Computed values

| Formula | Symmetry | System | measured | Theory | Remark | Magnetic moment [μB/atom] |
|---|---|---|---|---|---|---|
| Pd8Mn | I4/mmm, tetragonal | spin-polarized, FM | - | DFT-r2SCAN | - | 0.75 |
| Al4Co5 | I4/mmm, tetragonal | with the lattice vectors of Fe4Co5 | - | GAM | - | 0.71 |
| Rb3RhO4 | I4/mmm, tetragonal | uniaxial strain ∥ [100]: -3%, transverse dimensions constant | - | DFT-PBEsol | - | 0.25 |
| BaSr2Co3O6 | C2, monoclinic | - | - | DFT (LDA) | - | 0.75 |
| V3GaC | Pm-3m | on the lattice of Ti3GaC | - | MS-B86bl | - | 0.88 |
| BeMn2Se2Te | P3m1, trigonal | - | - | DFT (LDA) | not the ground state | 1.63 |
| RaMoF6 | R-3m, rhombohedral | - | - | r2SCANh | - | 0.25 |
| Mn3Se4 | P63/m | - | - | DFT-PBEsol | - | 1.21 |
| RuCo2Ir2ZnGa2 | P4mm | - | - | DFT-HSE06 | - | 0.62 |
| Co2Pb3 | P-4c2 | - | - | DFT-PBEsol | doubtful | 0.29 |
| MnMo7 | P4/mmm, tetragonal | +1.6% isotropic strain within the (100) plane | - | v2-sregTM | doubtful: the run may have ended in a false, metastable or unconverged electronic or spin state | 0.23 |
| MnRhNiIn | Pmmm | - | - | DFT (LDA) | - | 1.12 |
| H4CoO2F2 | C2/m, monoclinic | - | - | r2SCAN+rVV10 | - | 0.33 |
| MnPd2 | C2/m | - | - | optPBE-vdW | - | 0.00 |
| UPdSn | P63/mmc, hexagonal | - | - | TASK | - | 1.08 |
| BaNiSe2O8 | R-3, rhombohedral | - | - | DFT (LDA) | - | 0.17 |
| Mn2CoInN | P4/mmm, tetragonal | +1% isotropic strain within the (001) plane | - | DFT-HSE06 | - | 1.55 |
| Ba2IrCuO6 | I4/m, tetragonal | +2% isotropic strain within the (100) plane | - | DFT-PBEsol | doubtful: a missing or small moment may come from starting with too little spin, or none | 0.00 |
| HoInSe2 | R-3m, rhombohedral | - | - | DFT-PBEsol | - | 0.95 |
| CoF2 (cobalt fluoride) | Pa-3, cubic | two-up, two-down spin sequence | - | DFT-PBEsol | - | 0.00 |
| Mn2SiSe4 | I-42m, tetragonal | - | - | DFT-r2SCAN | doubtful: it relaxed to a cell whose proportions differ from the given one's by over 8% | 0.00 |
| α-iron(III) oxide | R-3c, rhombohedral | sheared by +3.38% between the [11-20] and [0001] axes | unstrained Fe2O3 (α (hematite), R-3c): saturation moment per atom 0.002 μB (in a saturating field, along perpendicular to [111], weak ferromagnetic moment of canted antiferromagnet) | DFT-HSE06 | - | 2.00 |
| Sc3CoAg2 | P4/mmm, tetragonal | +2.25% isotropic strain within the (001) plane | - | DFT (LDA) | - | 0.00 |
| Rb2NaCrI6 | P-3m1, trigonal | - | - | DFT-r2SCAN | - | 0.30 |